Relaxed structures from a DFT study of randomly placed interstitial F atoms in Al3Zr (I4/mmm); D023 structure, 5.8 per 100 lattice sites

They can include metastable forms, forms that only their symmetry keeps from distorting, and reference structures, such as a clean host or a free molecule. Many lattices were held, and may come from another functional. Learned potentials proposed many of the starting structures, and made any amorphous part.

A periodic cell (156 Al, 12 F and 52 Zr atoms), relaxed in PBEsol with the lattice free:
220
Lattice="-8.0897 -12.1309 0.0004 12.1267 -8.082 0.0306 0.03 -0.0207 17.406" pbc="T T T"
Al -2.045 -12.165 0.012
Al 8.065 -10.115 0.032
Al -2.022 -4.056 0.011
Zr -0.046 -16.189 1.899
Zr -0.033 -8.112 1.943
Zr -4.098 -8.035 1.922
Zr 0.006 -0.008 1.906
Al 1.954 -18.178 2.043
Al 6.029 -14.159 2.049
Zr 3.991 -12.157 2.009
Al -1.991 -10.142 1.954
Al 2.071 -6.019 2.005
Zr 4.029 -16.198 2.059
Al 1.999 -14.176 2.082
Zr -0.012 -12.158 2.065
Zr -4.038 -12.128 2.064
Zr 8.059 -12.137 2.093
Al 1.969 -10.102 2.111
Al 6.04 -10.115 2.102
Zr 4.03 -8.103 2.075
Zr 8.083 -8.1 2.092
Al 6.023 -6.106 2.053
Zr -0.003 -4.042 2.056
Zr 4.075 -4.037 2.058
Al 2.034 -2.036 2.086
Al -2.038 -14.161 2.194
Al -6.045 -10.108 2.157
Al 10.099 -10.114 2.184
Al -2.006 -6.086 2.222
F -3.225 -8.787 3.811
F 0.747 -7.286 3.897
F 3.437 -19.68 4.013
F -0.537 -16.751 3.999
Al 6.136 -12.431 4.248
Al 3.766 -10.11 4.179
Al 2.333 -16.484 4.34
Al -5.81 -11.978 4.279
Al -2.085 -11.987 4.338
Al -2.229 -4.088 4.34
Al 4.37 -18.078 4.44
Al 6.072 -16.018 4.352
Al -4.03 -14.075 4.364
Al 4.03 -14.132 4.361
Al -0.233 -13.848 4.357
Al 2.042 -12.147 4.353
Al -0.002 -10.172 4.351
Al 8.025 -10.149 4.36
Al 6.084 -7.965 4.361
Al -4.006 -6.082 4.362
Al 4.078 -6.037 4.354
Al 2.146 -4.068 4.366
Al -0.201 -2.449 4.386
Al 9.927 -8.35 4.494
Al 2.295 -8.072 4.531
Al -1.712 -7.96 4.51
Al 8.245 -6.314 4.487
Al -0.046 -5.642 4.477
Al 5.843 -3.931 4.464
Al -4.044 -10.229 4.563
F 1.088 -15.136 4.697
F 5.343 -10.811 4.834
F 1.008 -1.087 4.793
Al 0.032 -12.135 6.544
Al 4.052 -16.164 6.564
Al -4.025 -12.153 6.622
Al 8.068 -12.134 6.576
Zr -6.025 -10.097 6.642
Zr 2.045 -10.088 6.63
Al -4.001 -8.077 6.602
Al 4.091 -8.086 6.609
Zr -1.985 -6.052 6.625
Al 4.063 -4.045 6.643
Zr 2.017 -18.195 6.719
Zr -2.003 -14.153 6.658
Zr 2.021 -14.175 6.675
Zr 6.088 -14.15 6.663
Al 4.006 -12.192 6.681
Zr -1.969 -10.123 6.695
Zr 10.104 -10.14 6.697
Al 0.056 -8.071 6.686
Al 8.093 -8.099 6.682
Zr 6.062 -6.086 6.716
Zr 2.085 -6.037 6.711
Al 0.046 -4.021 6.708
Zr 2.073 -2.049 6.713
Al 4.011 -20.192 6.843
Al -0.033 -16.232 6.811
Zr 6.119 -10.076 6.791
Al 4.048 -18.177 8.742
Al 2.03 -16.187 8.739
Al 6.09 -16.15 8.709
Al -4.016 -14.182 8.723
Al 0.01 -14.153 8.714
Al 4.054 -14.165 8.699
Al -6.05 -12.139 8.719
Al -1.987 -12.132 8.691
Al 2.034 -12.123 8.672
Al 6.078 -12.149 8.707
Al -4.013 -10.099 8.705
Al 0.03 -10.077 8.69
Al 4.024 -10.091 8.691
Al -1.999 -8.073 8.713
Al 2.054 -8.072 8.725
Al 6.072 -8.053 8.743
Al -4.013 -6.068 8.682
Al 0.033 -6.061 8.729
Al 4.061 -6.058 8.748
Al -1.988 -4.058 8.706
Al 2.048 -4.049 8.743
Al 0.016 -2.025 8.745
Al 8.128 -10.118 8.751
Al 10.105 -8.096 8.78
Al 8.093 -6.088 8.774
Al 6.061 -4.059 8.763
Al 0.048 -12.074 10.647
Zr 6.036 -10.077 10.645
Zr -2.01 -14.172 10.742
Zr 2.032 -14.129 10.719
Al -3.995 -12.183 10.708
Zr -6.06 -10.074 10.675
Zr 2.051 -10.074 10.724
Zr 2.021 -18.222 10.799
Al 4.064 -16.182 10.809
Zr 6.094 -14.131 10.766
Al 8.146 -12.171 10.759
Al 4.076 -12.098 10.788
Zr -2.016 -10.075 10.775
Zr 10.125 -10.122 10.805
Al 0.029 -8.06 10.798
Zr -1.987 -6.069 10.755
Zr 2.041 -6.052 10.782
Zr 6.058 -6.089 10.793
Zr 2.018 -2.048 10.764
Al 0.004 -16.188 10.864
Al -8.054 -12.143 10.902
Al -4.028 -8.068 10.861
Al 4.047 -8.086 10.889
Al 0.014 -4.056 10.887
Al 4.07 -4.043 10.926
Al 8.094 -8.116 10.958
F -5.318 -10.88 12.637
F 6.773 -10.717 12.639
F -1.067 -13.242 12.716
Al 4.195 -13.981 12.89
Al 2.229 -12.258 12.939
Al 1.861 -16.581 13.035
Al -2.381 -11.937 13.019
Al -0.101 -9.845 12.957
Al 0.071 -6.056 13.045
Al -3.982 -6.024 13.03
Al 4.054 -18.279 13.087
Al 6.137 -16.069 13.08
Al 0.296 -14.48 13.089
Al -4.07 -14.17 13.058
Al -6.211 -12.463 13.125
Al 3.914 -10.099 13.072
Al -3.858 -9.781 13.112
Al 2.034 -8.101 13.057
Al 5.98 -8.038 13.081
Al 10.164 -8.034 13.079
Al -1.966 -7.919 13.061
Al 7.988 -6.19 13.054
Al 4.036 -6.062 13.064
Al -2.014 -4.111 13.05
Al 6.067 -4.115 13.068
Al 2.036 -4.04 13.071
Al -0.096 -2.128 13.075
Al 6.094 -12.34 13.214
Al 8.441 -10.039 13.202
F 0.513 -11.587 13.406
F 3.246 -15.418 13.539
Al 2.056 -6.088 15.233
Al 6.073 -6.1 15.238
Al 2.048 -18.242 15.277
Zr 0.005 -16.226 15.324
Al -2.004 -14.191 15.291
Al 6.063 -14.188 15.305
Zr 4.064 -12.131 15.312
Al -6.025 -10.144 15.314
Al -1.995 -10.122 15.252
Al 2.068 -10.087 15.334
Al 6.084 -10.131 15.323
Zr -4.007 -8.077 15.345
Zr 0.03 -8.094 15.343
Zr 4.069 -8.105 15.332
Zr 8.11 -8.128 15.342
Al -1.979 -6.074 15.257
Zr 0.03 -4.08 15.344
Zr 4.071 -4.077 15.336
Al 2.06 -2.079 15.296
Zr 0.041 -0.055 15.325
Zr 4.099 -16.259 15.436
Al 1.991 -14.121 15.384
Zr -3.999 -12.192 15.368
Zr 8.136 -12.172 15.402
Al 10.153 -10.15 15.368
Zr 0.01 -12.135 15.491
Al 4.071 -18.242 17.412
Al 2.032 -16.203 17.379
Al 6.074 -16.213 17.408
Al -4.018 -14.189 17.404
Al -0.006 -14.183 17.405
Al 4.054 -14.174 17.388
Al 8.109 -14.146 17.408
Al -6.019 -12.165 17.386
Al 2.04 -12.144 17.417
Al 6.073 -12.135 17.407
Al -4.019 -10.14 17.383
Al 0.024 -10.138 17.391
Al 4.072 -10.126 17.399
Al -2 -8.088 17.365
Al 2.063 -8.093 17.387
Al 6.08 -8.131 17.404
Al 10.122 -8.133 17.405
Al 0.035 -6.075 17.389
Al 4.075 -6.095 17.381
Al 8.09 -6.115 17.369
Al 2.069 -4.076 17.383
Al 6.071 -4.079 17.37
Al 0.049 -2.067 17.384

A periodic cell (156 Al, 12 F and 52 Zr atoms), relaxed in PBEsol with the lattice free:
220
Lattice="10.1341 2.003 8.7069 2.0028 14.1462 -8.7081 -10.098 10.0805 8.6497" pbc="T T T"
Zr 2.037 14.118 -6.654
Al 0 16.152 -6.712
Al 2.248 12.048 -4.37
Al 2.142 16.17 -4.399
Al 0.253 10.34 -4.326
Al 0.536 13.973 -4.263
Al 4.052 14.128 -4.349
F -0.671 16.675 -4.129
F -2.018 15.318 -3.013
Al 2.009 18.167 -2.278
Al 6.062 14.104 -2.228
Al 2.055 6.041 -2.101
Al 2.07 10.057 -2.141
Zr 4.078 12.084 -2.053
Zr 8.083 16.042 -2.057
Zr 4.041 16.13 -2.087
Al -2.072 18.225 -2.053
Zr -4.059 20.218 -2.114
Zr 0.057 8.048 -2.019
Zr 0.061 12.026 -2.032
Al 2.058 14.097 -2.011
Zr 0.076 16.136 -2.042
Al -2.021 13.895 -1.876
Al 6.047 16.107 -0.075
Al 2.024 16.19 -0.066
Al 0.01 18.175 -0.058
Al 3.989 18.189 -0.077
Al -6.054 20.208 -0.056
Al 0.067 1.983 0.003
Al 2.041 4.01 0.003
Al 0.036 6.04 0.004
Al 4.067 6.027 -0.011
Al -2.013 8.077 0.004
Al 2.045 8.051 -0.004
Al 0.018 10.049 0.012
Al 4.078 10.058 -0.015
Al -2.034 11.975 0.017
Al 2.04 12.041 -0.004
Al 6.09 12.096 -0.044
Al -4.012 14.119 -0.042
Al -0.037 14.095 -0.033
Al 4.079 14.101 -0.045
Al 8.096 14.121 -0.045
Al 10.136 16.079 -0.016
Al -2.058 16.151 -0.037
Al -4.069 18.187 -0.035
Al -2.037 20.201 -0.041
Al -4.043 22.188 -0.044
Al 1.986 14.129 1.846
Al -6.059 14.06 1.876
Zr -0.065 16.13 1.948
Zr 4.047 16.172 1.919
Zr 8.046 16.197 1.933
Al 6.009 18.192 1.895
Zr 0.005 4.025 2.041
Zr 4.025 3.973 2.028
Zr -4.065 8.048 2.037
Zr 0.01 8.046 2.038
Zr 4.026 8.057 2.049
Zr -4.083 12.036 1.973
Zr -0.044 12.062 2.037
Zr 4.097 12.059 1.989
Zr 8.099 12.143 1.965
Zr -4.061 16.145 2.039
Zr -8.054 20.191 1.998
Zr -4.05 20.189 2.021
Zr -0.021 20.182 2.019
Zr 4.032 20.212 1.989
Al 2.009 6.018 2.052
Al 6.066 6.02 2.07
Al -2.027 6.057 2.094
Al -2.044 10.031 2.109
Al 6.117 10.084 2.073
Al -2.057 14.1 2.097
Al 6.097 14.126 2.066
Al 10.163 14.087 2.064
Al -2.05 18.173 2.052
Al 1.999 18.209 2.064
Al -6.045 22.187 2.079
Al -2.031 22.188 2.14
Al 2.035 1.982 2.17
Al 2.011 10.088 2.171
Al -6.065 18.172 2.166
Al 2.012 16.066 3.741
F 3.005 13.095 3.795
F -7.415 15.389 3.846
F 8.893 11.318 3.919
F 8.88 15.833 4.009
Al 7.668 18.305 4.026
Al -4.414 14.209 4.148
Al 6.079 3.632 4.188
Al -1.913 4.251 4.233
Al 8.491 6.045 4.213
Al 3.715 6.152 4.189
Al 5.804 8.32 4.22
Al 5.907 16.243 4.224
Al 4.057 18.239 4.239
Al -0.196 18.263 4.202
Al 2.056 4.008 4.335
Al -4.06 6.012 4.317
Al 0.071 6.083 4.304
Al -2.064 7.995 4.301
Al 1.96 8.12 4.334
Al -0.059 9.885 4.334
Al -4.057 10.063 4.323
Al 3.905 10.143 4.33
Al -1.88 11.808 4.264
Al 6.03 11.964 4.31
Al -6.036 12.052 4.306
Al -0.069 14.112 4.295
Al 4.455 14.151 4.271
Al -2.011 16.172 4.316
Al -3.938 18.223 4.3
Al -8.123 18.256 4.292
Al -5.989 20.138 4.303
Al 2.033 20.191 4.296
Al -2.042 20.251 4.289
Al 6.023 20.288 4.323
Al -4.05 22.195 4.288
Al 0.013 22.195 4.293
Al 4.024 22.218 4.296
Al -2.025 24.194 4.284
Al 4.012 1.965 4.351
Al 10.109 8.164 4.354
Al 1.67 11.906 4.43
Al 7.975 14.053 4.42
Al -5.886 16.376 4.382
Al 7.984 9.773 4.476
F 6.779 6.835 4.704
F -2.901 13.304 4.756
F 5.108 5.162 4.948
F 2.823 15.097 5.064
F 1.257 17.017 5.105
F 7.295 4.773 5.358
Al 0.026 20.165 6.41
Al -4.043 8.037 6.468
Al -0.022 8.034 6.542
Al 4.006 8.074 6.47
Al -8.054 12.031 6.542
Al 4.043 12.045 6.536
Al -4.018 16.096 6.487
Al -4.007 20.161 6.468
Al 4.079 20.244 6.483
Al 0.029 24.177 6.464
Zr -2.024 6.026 6.584
Zr 1.991 6.048 6.602
Zr -6.058 10.032 6.604
Zr -2.039 10.023 6.611
Zr 6.079 10.04 6.621
Zr 1.981 10.059 6.608
Al -0.074 12.043 6.58
Al 8.118 12.044 6.61
Zr 6.071 14.048 6.61
Zr -6.038 14.058 6.632
Zr -6.024 18.143 6.584
Zr -2.003 18.156 6.583
Zr 6.003 18.213 6.595
Zr -2.003 22.181 6.573
Zr 2.05 22.197 6.572
Al 4.022 3.966 6.653
Zr 10.217 6.023 6.652
Al 8.196 8.076 6.728
Al -4.077 12.008 6.679
Zr -2.02 14.093 6.683
Al -0.05 16.057 6.67
Al 4.123 16.145 6.72
Zr 2.148 18.271 6.694
Al 8.204 3.911 6.751
Zr 6.067 6.171 6.778
Zr 1.942 13.974 6.767
Al 6.084 4.015 8.611
Al 2.029 16.107 8.607
Al -4.018 18.126 8.63
Al 0.024 18.163 8.59
Al -1.984 20.167 8.605
Al 2.064 20.242 8.642
Al 0.038 22.199 8.607
Al 2.062 24.186 8.638
Al -0.011 6.045 8.652
Al 8.15 6.021 8.682
Al 4.011 6.092 8.65
Al -2.027 8.03 8.669
Al 2 8.06 8.669
Al 6.063 8.115 8.723
Al -8.058 10.027 8.659
Al -4.04 10.002 8.674
Al -0.014 10.031 8.688
Al 4.033 10.055 8.678
Al -6.073 12.045 8.672
Al -2.024 12.035 8.693
Al 2.017 12.011 8.724
Al 6.062 12.038 8.681
Al -0.022 14.031 8.72
Al 4.059 14.025 8.66
Al -4.044 14.094 8.663
Al -2.037 16.118 8.66
Al 4.112 18.214 8.679
Zr 6.049 6.068 10.637
Zr -1.958 18.166 10.642
Zr 2.042 18.179 10.568
Al 0.085 20.151 10.623
Zr -6.055 10.034 10.724
Zr -2.012 10.024 10.738
Zr 2.023 10.044 10.746
Al -4.035 12.023 10.694
Zr -1.996 14.07 10.712
Zr 2.036 14.061 10.691
Al 0.069 16.122 10.69
Al 0.002 8.039 10.841
Al 4.04 8.065 10.862
Al 0.007 12.037 10.856
Al 4.045 12.05 10.866
Al 0.032 10.044 13.009
Al 4.069 10.053 13.018
Al -1.966 11.979 13.015
Al 2.064 12.06 13.024
Al -0.011 13.946 13.015
Al 1.943 15.772 13.078
Al 2.063 10.05 15.195
Zr 0.057 12.03 15.302

A periodic cell (156 Al, 12 F and 52 Zr atoms), relaxed in PBEsol with the lattice free:
220
Lattice="-12.1477 4.0298 0.0183 -4.0596 -16.1505 0.0296 -0.0339 -0.0233 17.3853" pbc="T T T"
Al -4.055 -14.116 0.027
Al -12.128 -10.089 0.046
Al -6.065 -8.062 0.038
Al -12.159 -6.056 0.05
Al -4.032 -6.047 0.04
Al -2.041 -4.036 0.042
Al -4.041 -2.027 0.048
Al -2.043 -0.009 0.028
Al -8.075 -14.139 0.088
Al -14.182 -12.131 0.069
Al -10.121 -12.09 0.072
Al -8.132 -10.102 0.056
Al -10.13 -8.091 0.071
Al -2.06 -8.061 0.056
Al -8.072 -6.042 0.069
Al -10.112 -4.035 0.075
Al -6.058 -4.024 0.058
Al -12.184 -2.002 0.077
Al -8.095 -2.04 0.067
Al -6.05 -0.044 0.081
Al -10.142 0.063 0.082
Al -12.174 2.015 0.058
Al -8.087 2.01 0.053
Zr -4.098 -16.094 2.049
Zr -4.006 -12.087 2.006
Al -6.107 -10.054 1.997
Al -6.104 -14.131 2.12
Zr -12.128 -12.116 2.091
Zr -8.117 -12.114 2.107
Al -14.141 -10.088 2.145
Zr -12.117 -8.064 2.083
Zr -8.112 -8.054 2.104
Zr -4.019 -8.053 2.062
Al -14.146 -6.055 2.145
Al -6.066 -6.038 2.134
Zr -12.15 -4.029 2.093
Zr -8.099 -4.031 2.106
Zr -4.058 -4.037 2.09
Zr -12.162 -0.011 2.097
Zr -8.09 -0.023 2.089
Zr -4.061 -0.018 2.097
Al -10.068 1.976 2.083
Al -10.133 -10.086 2.208
Al -10.124 -6.038 2.192
Al -2.03 -6.043 2.196
Al -10.129 -2.019 2.209
Al -6.075 -2.031 2.228
Al -2.026 -2.032 2.217
Al -6.081 2.001 2.174
F -11.276 3.145 3.886
F -4.793 -11.501 4.039
Al -3.687 -14.238 4.304
Al -3.617 -10.015 4.328
Al -6.224 -7.822 4.28
Al -2.107 -0.117 4.33
Al -8.266 -14.235 4.374
Al -10.156 -12.132 4.416
Al -6.562 -12.086 4.409
Al -12.052 -10.024 4.362
Al -8.281 -10.014 4.359
Al -14.016 -8.099 4.383
Al -10.148 -8.005 4.38
Al -4.069 -6.112 4.38
Al -12.147 -6.023 4.358
Al -8.174 -5.982 4.372
Al -6.08 -4.062 4.354
Al -2.128 -4.126 4.35
Al -10.141 -4.014 4.364
Al -14.121 -3.925 4.383
Al -4.079 -2.059 4.351
Al -12.119 -1.985 4.382
Al -8.113 -2.038 4.364
Al -10.111 0.008 4.36
Al -6.103 -0.049 4.364
Al -8.095 1.959 4.351
Al -13.792 -12.052 4.487
Al -12.313 1.696 4.46
F -5.381 -13.559 4.716
F -5.367 -9.429 4.765
Al -12.137 -8.079 6.547
Al -8.106 -8.073 6.513
Al -4.056 -4.061 6.498
Al -12.138 -4.03 6.513
Al -8.101 -4.043 6.519
Al -8.094 -0.025 6.523
Al -4.054 -0.025 6.495
Al -4.07 -16.155 6.561
Al -8.132 -12.116 6.635
Zr -14.149 -10.118 6.646
Zr -10.129 -6.057 6.633
Zr -6.077 -6.064 6.634
Zr -2.014 -6.049 6.644
Zr -2.034 -2.054 6.607
Zr -10.122 -2.029 6.631
Zr -6.074 -2.04 6.624
Al -12.139 -0.032 6.604
Zr -6.082 1.993 6.636
Zr -6.129 -14.154 6.735
Al -12.124 -12.137 6.654
Zr -10.142 -10.095 6.665
Al -4.004 -8.035 6.692
Zr -14.145 -6.053 6.674
Zr -10.092 1.977 6.667
Al -4.008 -12.081 6.764
Zr -6.123 -10.102 6.766
Al -8.102 -2.032 8.65
Al -6.067 -0.019 8.641
Al -8.128 -14.159 8.692
Al -4.043 -14.171 8.688
Al -14.173 -12.137 8.71
Al -10.136 -12.121 8.721
Al -6.113 -12.111 8.722
Al -12.144 -10.115 8.715
Al -8.128 -10.086 8.727
Al -4.04 -10.075 8.74
Al -14.151 -8.098 8.723
Al -10.115 -8.097 8.687
Al -6.09 -8.064 8.705
Al -12.116 -6.061 8.662
Al -8.093 -6.068 8.657
Al -4.04 -6.027 8.695
Al -14.144 -4.013 8.692
Al -10.106 -4.032 8.654
Al -6.059 -4.044 8.656
Al -2.032 -4.04 8.684
Al -12.147 -2.01 8.694
Al -4.034 -2.042 8.654
Al -10.135 -0.01 8.673
Al -2.024 -0.042 8.651
Al -12.154 1.987 8.678
Al -8.099 2.012 8.661
Al -8.125 0.037 10.625
Zr -10.078 -14.152 10.687
Zr -6.118 -14.135 10.663
Al -4.105 -12.183 10.706
Zr -10.088 -6.1 10.686
Zr -14.092 -6.013 10.683
Zr -6.049 -6.031 10.704
Zr -2.038 -6.03 10.741
Al -12.146 -4.024 10.712
Al -8.064 -4.009 10.698
Zr -6.039 -2.021 10.653
Zr -2.013 -2.028 10.731
Zr -10.151 1.999 10.741
Al -12.116 3.981 10.691
Al -12.165 -12.145 10.815
Al -8.084 -12.123 10.811
Zr -14.182 -10.128 10.77
Zr -10.125 -10.122 10.785
Zr -6.095 -10.06 10.771
Al -12.155 -8.128 10.788
Al -8.097 -8.083 10.822
Al -4.026 -8.076 10.795
Al -4.05 -4.025 10.831
Zr -10.146 -1.993 10.752
Al -12.178 0.008 10.844
Al -4.014 -0.028 10.778
F -2.958 -10.973 12.442
F -5.345 -14.942 12.624
Al -10.126 -4.042 12.616
F -6.78 -1.38 12.683
Al -5.841 -8.012 12.898
Al -12.194 -6.388 12.88
Al -8.242 -5.761 12.924
Al -9.894 -11.997 12.975
Al -10.2 -8.146 13.044
Al -2.183 -8.013 13.005
Al -4.054 -6.001 13.043
Al -2.048 -3.982 13.049
Al -4.057 -2.189 13.05
Al -12.361 -1.894 13.009
Al -5.622 0.107 12.981
Al -8.65 1.969 12.991
Al -8.105 -13.998 13.069
Al -6.088 -12.081 13.055
Al -14.34 -12.043 13.101
Al -12.114 -10.173 13.061
Al -8.038 -10.115 13.056
Al -6.061 -4.197 13.083
Al -8.391 -2.122 13.113
Al -2.2 -0.326 13.129
Al -10.337 -0.128 13.103
Al -12.171 2.03 13.071
Al -3.864 -13.967 13.159
Al -4.351 -10.044 13.233
Al -14.004 -8.32 13.187
F -7.507 -7.378 13.499
F -11.619 -4.765 13.508
F -7.369 0.69 13.472
F -11.303 -13.106 13.558
F -10.218 -3.343 14.461
Al -10.153 -10.136 15.22
Al -2.081 -6.061 15.242
Al -6.132 -14.149 15.304
Al -6.138 -10.099 15.342
Zr -4.083 -8.092 15.334
Al -14.204 -6.085 15.278
Al -2.062 -2.057 15.319
Al -6.08 -2.042 15.34
Zr -4.058 -0.044 15.343
Al -10.172 1.989 15.285
Zr -4.108 -12.154 15.392
Zr -12.205 -12.139 15.437
Zr -8.127 -12.12 15.387
Al -14.197 -10.143 15.383
Zr -12.169 -8.097 15.365
Al -6.051 -6.053 15.409
Zr -8.026 -4.074 15.367
Zr -4.077 -4.055 15.358
Zr -12.236 -0.01 15.383
Zr -0.036 -0.043 15.401
Zr -8.151 -8.137 15.484
Al -10.096 -6.135 15.464
Zr -12.294 -4.045 15.503
Zr -8.153 -0.025 15.466
Al -10.064 -14.171 15.601
Al -10.181 -1.876 15.595
Al -6.122 -12.136 17.41
Al -4.072 -10.105 17.4
Al -14.18 -8.094 17.417
